compound	space group	case	functional	remark	result
Mo3Si (trimolybdenum silicide)	Pm-3n	solute Sb atoms, rich limits set by the pure elements or spontaneous vacancies, ignoring other compounds	optB86b-vdW on r2SCAN geometries	the same calculation in r2SCAN missed its lab check; this route is in doubt	equilibrium activation energy of diffusion by Mo vacancies, from its most stable site (Mo-rich) 6.30 eV; equilibrium activation energy of diffusion by Mo vacancies, from its most stable site (Si-rich) 4.27 eV
MoN (molybdenum mononitride)	Pnma	solute Au atoms, rich limits set by the pure elements or spontaneous vacancies, ignoring other compounds	DFT-r2SCAN	this method missed its lab check; the perfect host can distort, which makes this less sure; this route is in doubt	equilibrium activation energy of diffusion by Mo vacancies, from its most stable site (Mo-rich) 3.10 eV; equilibrium activation energy of diffusion by Mo vacancies, from its most stable site (N-rich) 2.08 eV
AlMo3	Pm-3n	solute Co atoms, rich limits set by the pure elements or spontaneous vacancies, ignoring other compounds	DFT-r2SCAN	this method missed its lab check; this route is in doubt	equilibrium activation energy of diffusion by Mo vacancies, from its most stable site (Mo-rich) 6.67 eV; equilibrium activation energy of diffusion by Mo vacancies, from its most stable site (Al-rich) 5.68 eV
MoP	P-6m2	dissolved Ta, rich limits set by the pure elements or spontaneous vacancies, ignoring other compounds	optB86b-vdW on r2SCAN geometries	the same calculation in r2SCAN missed its lab check; this route is in doubt	equilibrium activation energy of diffusion by Mo vacancies, from its most stable site (Mo-rich) 6.25 eV; equilibrium activation energy of diffusion by Mo vacancies, from its most stable site (P-rich) 4.88 eV